acid hydrolysis of the Si–C bond in Si(CH2SiH3)F2-CH2SiH3 (a cluster model of SiC or SiCO) by H3O⁺ in aqueous solution, explicit solvation by 3 extra waters, 1 molar etchant, direct channel, not via an adduct / ωB97M-V/SMD//B3LYP-D4 (remark: this method missed its lab check; the change with temperature is unreliable; probably too high, as the hydronium must stay beside the bond) / Gibbs free energy barrier at 80 °C (largest rise from the reactants or any preceding minimum): 200.7 kJ/mol / log10 of the per-bond transition state theory rate in s⁻¹ at 80 °C in 1 M etchant: -16.8 / Gibbs free energy barrier at 160 °C (largest rise from the reactants or any preceding minimum): 215.4 kJ/mol / log10 of the per-bond transition state theory rate in s⁻¹ at 160 °C in 1 M etchant: -13.0
Si–O bond cleavage in Si(OSiH3)(OH)2-OSiH3 (a cluster model of SiO2) by NH3 in aqueous solution, 3 added explicit waters, c(etchant) = 1 mol/L, along the associative path / ωB97M-V/SMD//B3LYP-D4 (remark: this method missed its lab check; the change with temperature is unreliable) / Gibbs free energy barrier at 80 °C (largest rise from the reactants or any preceding minimum): 136.5 kJ/mol / log10 of the per-bond transition state theory rate in s⁻¹ at 80 °C in 1 M etchant: -7.3
Si–H oxidation reaction of Si(OH)3-H with the HO2⁻ ion in aqueous solution, stepwise oxidation mechanism, 3 additional explicit waters, etchant concentration 1 mol/L / ωB97M-V/SMD//B3LYP-D4 (remark: this method missed its lab check; the change with temperature is unreliable; probably too high, as this functional overestimates saddles with a long O-O bond) / Gibbs free energy barrier at 80 °C (largest rise from the reactants or any preceding minimum): 66.0 kJ/mol / log10 of the per-bond transition state theory rate in s⁻¹ at 80 °C in 1 M etchant: 3.1
Ge–H bond cleavage in the germanium cluster model Ge(GeH3)F2-H by HF2⁻ in aqueous solution, 3 added explicit waters, c(etchant) = 1 mol/L, along the associative path / ωB97M-V/SMD//B3LYP-D4 (remark: this method missed its lab check; the change with temperature is unreliable; ωB97M-V's barriers for Ge and SiGe are far above those from measured etch rates) / Gibbs free energy barrier at 80 °C (largest rise from the reactants or any preceding minimum): 119.1 kJ/mol / log10 of the per-bond transition state theory rate in s⁻¹ at 80 °C in 1 M etchant: -4.7
Si–O bond cleavage in Si(OSiH3)3-OH (a cluster model of SiO2) by HF together with H3O⁺ in aqueous solution, associative mechanism, 3 additional explicit waters, preformed etchant complex at 1 mol/L / ωB97M-V/SMD//B3LYP-D4 (remark: this method missed its lab check; the change with temperature is unreliable) / Gibbs free energy barrier at 80 °C (largest rise from the reactants or any preceding minimum): 84.2 kJ/mol / base-10 logarithm of the per-bond Eyring rate in s⁻¹ at 80 °C and a pre-associated etchant concentration of 1 mol L⁻¹: 0.4
the aqueous cleavage of the Si-N bond of SiH2(NH2)-NHSiH3 (a cluster model of hydrogen-rich nitride or polysilazane) by HF with H3O⁺, 3 further explicit waters, etchant at 1 mol/L, its parts already together, associative path / ωB97M-V/SMD//B3LYP-D4 (remark: this method missed its lab check; the change with temperature is unreliable; probably overstates the barrier, as another protonated group would leave first; ωB97M-V's Si-N barriers are far below those from measured etch rates) / Gibbs free energy barrier at 80 °C (largest rise from the reactants or any preceding minimum): 19.9 kJ/mol / base-10 logarithm of the per-bond Eyring rate in s⁻¹ at 80 °C and a pre-associated etchant concentration of 1 mol L⁻¹: 9.9
aqueous cleavage of the Si-O bond of Si(OH)2(O⁻)-OSiH3 (a cluster model of SiO2 in an alkali) by OH⁻, 3 added explicit waters, c(etchant) = 1 mol/L, along the associative path / ωB97M-V/SMD//B3LYP-D4 (remark: this method missed its lab check; the change with temperature is unreliable; continuum solvation is poor at so high a charge) / Gibbs free energy barrier at 80 °C (largest rise from the reactants or any preceding minimum): 64.6 kJ/mol / log10 of the per-bond transition state theory rate in s⁻¹ at 80 °C in 1 M etchant: 3.3
the aqueous cleavage of the Si-Si bond of Si(OH)3-SiH2BH3⁻ (a cluster model of boron-doped silicon) by HF, 3 further explicit waters, etchant at 1 mol/L, associative path / ωB97M-V/SMD//B3LYP-D4 (remark: this method missed its lab check; the change with temperature is unreliable) / Gibbs free energy barrier at 80 °C (largest rise from the reactants or any preceding minimum): 183.4 kJ/mol / log10 of the per-bond transition state theory rate in s⁻¹ at 80 °C in 1 M etchant: -14.3
Si-H bond cleavage in Si(OSiH3)3-H (cluster model of Si native oxide) by aqueous H2F3⁻, 3 added explicit waters, c(etchant) = 1 mol/L, along the associative path / ωB97M-V/SMD//B3LYP-D4 (remark: this method missed its lab check; the change with temperature is unreliable; B3LYP-D4 and ωB97M-V disagree, so the saddle may be misplaced) / Gibbs free energy barrier at 80 °C (largest rise from the reactants or any preceding minimum): 89.9 kJ/mol / log10 of the per-bond transition state theory rate in s⁻¹ at 80 °C in 1 M etchant: -0.4
peracetic acid oxidation of the Ge–Ge bond of the Ge model cluster Ge(GeH3)2F–GeH3 in water, etchant conc. 1 M, single-step oxidation, 3 added explicit H₂O / ωB97M-V/SMD//B3LYP-D4 (remark: this method missed its lab check; the change with temperature is unreliable; probably too high, as this functional overestimates saddles with a long O-O bond; ωB97M-V's barriers for Ge and SiGe are far above those from measured etch rates) / Gibbs free energy barrier at 80 °C (largest rise from the reactants or any preceding minimum): 138.4 kJ/mol / log10 of the per-bond transition state theory rate in s⁻¹ at 80 °C in 1 M etchant: -7.6
Hf(OH)3-OHf(OH)3 + HF2⁻ + NH4⁺ reaction (aqueous, Hf-O cleavage, HfO2 cluster model), reactants plus 3 explicit H2O, preformed etchant complex conc. 1 M, incoming group attaches to the metal first / ωB97M-V/SMD//B3LYP-D4 (remark: this method missed its lab check; the change with temperature is unreliable; the metal has fewer neighbors than in many solids, so may react far more easily than its film; the metal may hold too few waters; ωB97M-V's barriers on metals are below measured ones; forms with a further bridge, which can be much lower, were left out) / Δ‡G at 80 °C (greatest increase from the reactants or any preceding local minimum, counting those off the path): 88.0 kJ/mol / base-10 logarithm of the per-bond Eyring rate in s⁻¹ at 80 °C and a pre-associated etchant concentration of 1 mol L⁻¹: -0.1
oxidative attack of H2O2 on the Ga–As bond of the Ga(OH)2(H2O)–AsH2 cluster model of GaAs in water, 1 further explicit water, etchant at 1 mol/L, multistep oxidation / ωB97M-V/SMD//B3LYP-D4 (remark: this method missed its lab check; the change with temperature is unreliable; B3LYP-D4 and ωB97M-V disagree, so the saddle may be misplaced; probably too high, as this functional overestimates saddles with a long O-O bond; the metal has fewer neighbors than in many solids, so may react far more easily than its film; the metal may hold too few waters; ωB97M-V's barriers on metals are below measured ones) / Gibbs free energy barrier at 80 °C (largest rise from the reactants or any preceding minimum): 126.8 kJ/mol / log10 of the per-bond transition state theory rate in s⁻¹ at 80 °C in 1 M etchant: -5.9